Simulation summary

LiLa2RuO6 [P42/n] by a study of an altermagnet's splitting in HSE06 (with r2SCAN's k-mesh correction) (remark: from a coarse k-mesh) → mean altermagnetic splitting in HSE06 0.017 eV
KPdF3 [Pnma] by a study of an altermagnet's splitting in HSE06 (with r2SCAN's k-mesh correction) (remark: from a coarse k-mesh) → mean altermagnetic splitting in HSE06 0.003 eV
LiRuO3 [R3c] by a study of an altermagnet's splitting in HSE06 (with r2SCAN+rVV10's k-mesh correction) → mean altermagnetic splitting in HSE06 0.085 eV
Y2Mo2O7 [Fd-3m] by a test of r2SCAN's magnetic order (no splitting calculated) → mean altermagnetic splitting in HSE06 0.000 eV
silver hexachlororhenate [R-3] by a test of r2SCAN+rVV10's magnetic order (no splitting calculated) → mean altermagnetic splitting in HSE06 0.000 eV
Cr2(BO3)F3 [P2/c] by a test of r2SCAN+U's magnetic order (no splitting calculated) → mean altermagnetic splitting in HSE06 0.000 eV
CuNi(OH)2F2 [P2_1] by a study of an altermagnet's splitting in HSE06 (with r2SCAN+rVV10's k-mesh correction) (remark: from a coarse k-mesh) → mean altermagnetic splitting in HSE06 0.039 eV
NiGeO3 [R3c] by a study of an altermagnet's splitting in HSE06 (with r2SCAN+U's k-mesh correction) (remark: from a coarse k-mesh) → mean altermagnetic splitting in HSE06 0.035 eV
CuFeVO5 [C2/c] by a study of an altermagnet's splitting in HSE06 (with r2SCAN+U's k-mesh correction) (remark: from a coarse k-mesh) → mean altermagnetic splitting in HSE06 0.073 eV
MgFeCl4 [Fdd2] by a study of an altermagnet's splitting in HSE06 (with r2SCAN+U's k-mesh correction) (remark: from a coarse k-mesh) → mean altermagnetic splitting in HSE06 0.033 eV
trirutile nickel tantalate by a test of r2SCAN+U's magnetic order (no splitting calculated) → mean altermagnetic splitting in HSE06 0.000 eV
BaCuB2O5 [C2] by a test of r2SCAN's magnetic order (no splitting calculated) → mean altermagnetic splitting in HSE06 0.000 eV
manganese metagermanate [Pmma] by a test of r2SCAN+U's magnetic order (no splitting calculated) → mean altermagnetic splitting in HSE06 0.000 eV
FeCr2Cl6 [Pnnm] by a test of r2SCAN+U+rVV10's magnetic order (no splitting calculated) → mean altermagnetic splitting in HSE06 0.000 eV
Cu2Mn2SiTe5 [C2] by a study of an altermagnet's splitting in HSE06 (with r2SCAN's k-mesh correction) → mean altermagnetic splitting in HSE06 0.029 eV
BaMn2Sb2 [I4/mmm] by a test of r2SCAN+rVV10's magnetic order (no splitting calculated) → mean altermagnetic splitting in HSE06 0.000 eV